- freestanding HfO₂ membrane with (101) faces and 5 cation layers, derived from the tetragonal P42/nmc polymorph, Miller indices referred to a 3.6 × 3.6 × 5.2 Å cell, 1 NH₃ adsorbed per 45 Å² surface cell on each side: LDA on r²SCAN+rVV10 geometries (remark: not checked against measurements; it may have no barrier to the lower form; only metastable) surface formation energy (mean of both faces, relative to the crystal and free NH3 at 0 K) 0.9 J m-2, energy with respect to the bulk monoclinic (P21/c) phase and isolated NH₃ at 0 K 358.3 meV per cation, adsorption energy per NH₃ relative to the bare film (negative if favorable) -1.685 eV
- Ge-site-doped SiGe (F-43m) with 7.3×10²⁰ Al atoms per cm³ (3.12% of that sublattice), periodically doped ordered alloy, neutral impurities, r2SCAN cell parameters from before doping, excluding SOC: r2SCAN (remark: not checked against measurements) scattering potential of the dopant for valence band holes (product of cell volume and r.m.s. matrix element, wave vector change 0.57 Å⁻¹, 0.34 eV from the band edge) 61 eV Å³
- electron-induced dipolar dissociation of gaseous CF₃CHF into F⁻ and rearranged CF₃CH⁺, parent molecule: 1,2,2,2-tetrafluoroethyl radical: B2GP-PLYP-D3(BJ)//ωB97X-D3(BJ) (remark: not checked against measurements) thermodynamic threshold (T = 0 K) 9.41 eV
- gas-phase reaction InMe2Cl + NH3 → InMeCl(NH2) + CH4: PBE0-D3(BJ) (remark: not checked against measurements; the barrier from the reactants' complex may be much higher) ΔH^‡ at 298 K for one step, referenced to isolated reactants 75.7 kJ/mol, entropy of the transition state relative to the separated reactants at 298 K and 1 bar, single step -144 J/(mol K)
- a-Al₂O₃ with a surface OH coverage of 7.2 per nm², WF6 adsorbed, 1.11 nm² supercell: transition-state theory on optB88-vdW//r²SCAN+rVV10 (remark: not checked against measurements; includes a surface proton's move; one patch of a glass that a learned potential made; the slab has a lower form) Arrhenius activation energy of molecular desorption at 250 °C 1.52 eV, lg(k_des/s⁻¹), molecular desorption, T = 150 °C 0.4, lg(k_des/s⁻¹), molecular desorption, T = 250 °C 3.9, lg(k_des/s⁻¹), molecular desorption, T = 350 °C 6.3, lg(k_des/s⁻¹), molecular desorption, T = 450 °C 7.9
- Rh (Fm3̄m), randomly distributed H interstitials, concentration of 2.9 per 100 host sites: LDA on PBEsol geometries N(EF) 1.2 states/(eV atom)
- silicon oxycarbide (amorphous, 9 at% C, 0 at% H, model formula Si₄₂C₁₀O₆₄), reaction Si-C + H2O → Si-OH + H-C of one molecule with one Si-C bond, reaction at Si having 2 Si–O and 2 Si–C bonds, cleaving a representative 1.89 Å bond to C that is 4-fold coordinated by Si at 84°, 103° and 112° to the cleaved bond: PBE0-D3(BJ) on r²SCAN+rVV10 geometries (remark: not checked against measurements; the glass is a bond-switching model) pre-reactive complex energy relative to the separated reactants (free molecule and empty glass) 0.13 eV
- TiO₂/HfO₂ superlattice (rutile phase, (101) stacking), period of 1 + 1 cation planes, relaxed to zero stress, Pc symmetry, axes referred to ideal rutile: r²SCAN+rVV10 (remark: not checked against measurements; undoped rutile TiO2 comes out much too soft) site-averaged Ti polar displacement δa 0.123 Å, b component of the average Ti polar displacement 0.000 Å, average polar shift of Ti in the c direction 0.068 Å
- α-cristobalite SiO₂(101) surface with 4.9 single silanol groups per nm², N atom (in C6H17HfN2Se; bonded to 2 C and Hf; one of 2 alike) of the adsorbed product of the step O-Hf(NEtMe)3* + H2Se → O-Hf(NEtMe)2(SeH)* + HNEtMe (earlier: Hf(NEtMe)4 binds at O-H and loses NEtMe as HNEtMe), adsorbed at an areal density of 0.61/nm²: HSE06 ΔSCF on r²SCAN+rVV10 geometries (remark: its lab check passed, but had no case like this; the product may have lower forms) N 1s BE (vs. E_vac of the adsorbate-free surface, one-point calibration to experiment) 402.80 eV
- amorphous In-Ga-Zn oxide (In:Ga:Zn = 4:2:3), In atom (with a share of the trapped electrons; neighbours O at 2.24, 2.24, 2.26 and 2.32 Å; nearest metal Zn at 2.72 Å; 2.08 Å from the defect) at an O vacancy (charge 0; the missing O was bonded to 3 In and 1 Zn; nearest metals Zn at 1.8 Å, In at 2.1 Å, In at 2.6 Å, In at 2.7 Å and Ga at 3.1 Å): r2SCAN (remark: not checked against measurements; a learned potential made the glass; with the core hole its sign may differ) In 1s XPS binding energy shift (initial-state approximation) referenced to the mean of all In sites in the defect-free film 0.26 eV, initial-state In 1s core-level binding energy shift relative to the same atom in the defect-free structure 0.19 eV
- YAl₃N₄ (Cm), S incorporated on the N sublattice, ordered compound, not a random alloy, Wyckoff site 2a, 4 × Al at d_avg = 2.02 Å: HSE06 minimum S–Al interatomic distance in charge state +1 2.33 Å, off-centre displacement of the S atom at charge +1 0.07 Å
- polar orthorhombic (Pca21) ZrO2 with Ga on 6.25% of the cation sites and Ta on 6.25% of the cation sites, stress-free, one quasi-random Zr28Ga2Ta2O64 cell, uniform polarization reversal with the polar and spacer layers swapping roles: r²SCAN+rVV10 (remark: this method missed its lab check; another path to the same state is lower; real films switch at far lower fields) intrinsic coercive field from max. dE/dP along the path, forward switching 11.9 MV/cm, intrinsic switching field from the maximum slope of the energy path, backward 9.9 MV/cm